Calculated properties

At the HISS level, an As dangling bond (backed by one Al, one Ga and one In) with added Cl near the interface of Al2O3 on As-terminated In0.5Ga0.5As(001) (0.8 Å into the In0.5Ga0.5As from interface 2, the lower As-terminated (001) face of In0.5Ga0.5As against Al2O3) (remark: one site in one model; one charge is only metastable; a lower structure may be missing; the passivant doesn't stay bonded at the defect; the defect moves or rebonds away from this site; a nearby site is lower; a lower state of another sort isn't counted; the same calculation in HSE06 missed its lab check) shows a transition level above valence band of In0.5Ga0.5As (0/-1) of -0.06 eV.